Calculated properties

r2SCAN predicts that a defect pair of a Mn-for-Ga substitution and a P-for-N substitution (MnGa–PN) in GaN (charge +2, C3v symmetry, local vibrational mode: the highest of 2, mainly a stretch of Mn-P, in a phonon gap) has a kinetic energy distribution (KED) fraction for the P atom in the defect of 0.66, a kinetic energy fraction of the mode localized on a Mn neighbor at 2.14 Å from the defect P of 0.26 and an angle between the c axis and the displacement of the defect P atom of 1 degrees.
r2SCAN gives a defect pair of a Mg-for-Si substitution and a P-for-C substitution (MgSi–PC) in 4H-CSi (4H polytype, charge -1, C3v symmetry, local vibrational mode: the 4th highest of 5, mostly of atoms other than the defect's Mg, 2-fold degenerate, in a phonon gap) a kinetic energy fraction of the mode localized on a C neighbor at 2.57 Å from the defect Mg of 0.47, a maximum kinetic energy distribution (KED) fraction among the 3 carbon atoms 2.04 Å from the defect's magnesium of 0.07, a fraction of the mode's kinetic energy on a C atom 2.04 Å from the defect's Mg atom (2nd largest fraction among 3 such atoms) of 0.07, a fraction of the mode's kinetic energy on a C atom 2.04 Å from the defect's Mg atom (3rd largest fraction among 3 such atoms) of 0.05, a modal KE fraction (nearby Si, higher value of 2) of 0.04 and a kinetic energy distribution (KED) fraction for the Mg atom in the defect of 0.04.
r2SCAN gives O on P's site next to Si on In's site in zinc-blende InP in F-43m (charge 0, Cs symmetry, local vibrational mode: the 7th highest of 8, in a phonon gap) a kinetic energy distribution (KED) fraction for the O atom in the defect of 0.26, a squared amplitude of the normalised mass-weighted eigenvector on a P atom 2.30 Å from the defect Si, larger of 2 such values of 0.22, a fraction of the mode's kinetic energy on a P atom 2.30 Å from the defect's Si atom (smaller fraction of 2 such atoms) of 0.20, a kinetic energy distribution (KED) fraction for the Si atom in the defect of 0.11, a kinetic energy fraction of the mode localized on a P neighbor at 2.40 Å from the defect Si of 0.08 and an angle between ⟨110⟩ and the displacement of the defect O atom of 2 degrees.